Simulation summary

When Y2CoAl3 (P63/mmc) is calculated with r2SCAN, the incompressibility is 87 GPa.

When Na2C6O6S2Cl4·2H2O (P2_1/c, no. 14) is calculated with r2SCAN+rVV10, the theoretical bandgap is 3.14 eV.

We ran r2SCAN on La2PPd2Sb (P-6m2, no. 187) and found that its incompressibility is 93 GPa.

When Na2S6Sc2Te (C2/m, no. 12) is calculated with r2SCAN, the principal component of the electric field gradient at the sodium site is -0.33 ×10²¹ V/m², the electric field gradient asymmetry η at the sodium nucleus is 0.57, the Na quadrupolar coupling magnitude is 0.821 MHz, the highest-frequency Na NQR line is 0.432 MHz, the principal component of the electric field gradient at the scandium site is 0.58 ×10²¹ V/m² and the electric field gradient asymmetry η at the scandium nucleus is 0.48.

We ran r2SCAN on Ag4Ge4Sc3 (Immm, no. 71) and found that its mean Bader charge on scandium atoms is 1.58 e, its mean Bader charge on silver atoms is -0.42 e and its mean Bader charge on germanium atoms is -0.77 e.

We ran r2SCAN on F47La6Zr8 (C2, no. 5) and found that its mean Bader charge on lanthanum atoms is 2.40 e, its mean Bader charge on zirconium atoms is 2.71 e and its mean Bader charge on fluorine atoms is -0.77 e.

When C11H15ClN4O2 (P-1) is calculated with r2SCAN+rVV10, the energy separation between the two highest valence bands is 0.00 eV.

We ran r2SCAN on PSe3U4 (P2/m, no. 10) and found that its magnetic moment per atom is 0.00 μB/atom.